Calculated properties

With DFT-HSE06, we obtain for the (010) surface of Nb2Co3Ag (No. 40) (12.4 Å film) a density of states N(E) averaged over approximately E_F ± 0.2 eV of 0.682 states/eV per atom.

With DFT-HSE06, we obtain for RhCu5 (No. 12) a density of states N(E) averaged over approximately E_F ± 0.2 eV of 0.262 states/eV per atom.

With DFT-r2SCAN, we obtain for the (001) surface of TaRh (No. 129) (11.9 Å film) a density of states N(E) averaged over approximately E_F ± 0.2 eV of 0.937 states/eV per atom.

With DFT-r2SCAN, we obtain for the (101) surface of Zr2TiGa2 (No. 127) (11.6 Å film) a density of states N(E) averaged over approximately E_F ± 0.2 eV of 0.627 states/eV per atom, a spin polarisation near the Fermi level of 0.11 % and a largest on-site spin moment of 1.347 Bohr magnetons.

With DFT-PBEsol, we obtain for the (110) surface of Ta3Pt4 (No. 139) (7.1 Å film) a density of states N(E) averaged over approximately E_F ± 0.2 eV of 0.643 states/eV per atom.

With HISS, we obtain for the (101) surface of Ti2RuNi2Al5 (No. 123) (8.6 Å film) a density of states N(E) averaged over approximately E_F ± 0.2 eV of 0.437 states/eV per atom.

Calculations on the (11-20) surface of Co2PdNi (P-6m2) (5.1 Å film) with vdW-DF2 yield a density of states N(E) averaged over approximately E_F ± 0.2 eV of 1.341 states/eV per atom, a spin polarisation near the Fermi level of -79.93 % and a largest on-site spin moment of 1.934 Bohr magnetons.

Calculations on the (110) surface of Mg3HfNi4 (No. 123) (10.9 Å film) with DFT-PBEsol yield a density of states N(E) averaged over approximately E_F ± 0.2 eV of 0.613 states/eV per atom.

Calculations on the (101) surface of Hf2PdH2 (No. 139) (12.2 Å film) with DFT-HSE06 yield a density of states N(E) averaged over approximately E_F ± 0.2 eV of 0.424 states/eV per atom.

Calculations on the (11-20) surface of NiB4 (No. 166) (10.1 Å film) with DFT-HSE06 yield a density of states N(E) averaged over approximately E_F ± 0.2 eV of 0.154 states/eV per atom.

With DFT-r2SCAN, we obtain for the (100) surface of LaAuN (No. 129) (3.6 Å film) (remark: doubtful) a density of states N(E) averaged over approximately E_F ± 0.2 eV of 0.248 states/eV per atom.

Calculations on Hf2NiAg3 (No. 99) with DFT-r2SCAN yield a density of states N(E) averaged over approximately E_F ± 0.2 eV of 0.433 states/eV per atom.

With PBEsol+SOC, we obtain for the (100) surface of Co2PtSi2 (No. 127) (9.9 Å film) a density of states N(E) averaged over approximately E_F ± 0.2 eV of 0.709 states/eV per atom, a largest on-site spin moment of 0.959 Bohr magnetons and a largest single-atom μ_orb (magnitude) of 0.059 Bohr magnetons.

Calculations on the (100) surface of PdNiAu6 (No. 139) (6.0 Å film) with DFT-HSE06 yield a density of states N(E) averaged over approximately E_F ± 0.2 eV of 0.282 states/eV per atom, a spin polarisation near the Fermi level of -0.03 % and a largest on-site spin moment of 1.046 Bohr magnetons.

Calculations on the (001) surface of Mg5In2Sn2 (No. 12) (18.5 Å film) with DFT-PBEsol yield a density of states N(E) averaged over approximately E_F ± 0.2 eV of 0.380 states/eV per atom.

Calculations on ZrRuPdGa (No. 119) with r²SCAN+D3(BJ)-ATM yield a density of states N(E) averaged over approximately E_F ± 0.2 eV of 0.279 states/eV per atom and a mean magnitude of the group velocity on the Fermi surface of 6.733 10⁵ m/s.

With DFT-HSE06, we obtain for the (10-10) surface of Au2Cu3In (No. 189) (12.7 Å film) (remark: doubtful: the cells may differ in a second way, such as a distortion that only some of them made, so their differences needn't come from the stated change) a density of states N(E) averaged over approximately E_F ± 0.2 eV of 0.252 states/eV per atom.

Calculations on the (100) surface of Sr2Pd2Bi3 (No. 12) (15.9 Å film) with DFT-PBEsol yield a density of states N(E) averaged over approximately E_F ± 0.2 eV of 0.387 states/eV per atom.

Calculations on the (010) surface of MgNiSi (No. 62) (5.9 Å film) with HSE12s yield a density of states N(E) averaged over approximately E_F ± 0.2 eV of 0.312 states/eV per atom.

With DFT-r2SCAN, we obtain for the (10-10) surface of Sc3Rh2In3 (P-62m) (19.2 Å film) (remark: doubtful) a density of states N(E) averaged over approximately E_F ± 0.2 eV of 0.555 states/eV per atom.

Calculations on the (11-20) surface of RuAgCu2 (No. 156) (6.6 Å film) with BEEF-vdW yield a density of states N(E) averaged over approximately E_F ± 0.2 eV of 0.701 states/eV per atom and a largest on-site spin moment of 0.000 Bohr magnetons.

Calculations on the (11-20) surface of SrNiCuSi (P-6m2) (4.0 Å film) with DFT-r2SCAN (remark: doubtful) yield a density of states N(E) averaged over approximately E_F ± 0.2 eV of 0.857 states/eV per atom.

With DFT-r2SCAN, we obtain for a (001) film of Mn3P (about 9 Å thick) (remark: not the ground state) a density of states N(E) averaged over approximately E_F ± 0.2 eV of 0.697 states/eV per atom, a spin polarisation near the Fermi level of -10.55 % and a largest on-site spin moment of 3.974 Bohr magnetons.

Calculations on Hf4AuGeN2 (No. 187) with DFT-HSE06 yield a density of states N(E) averaged over approximately E_F ± 0.2 eV of 0.293 states/eV per atom.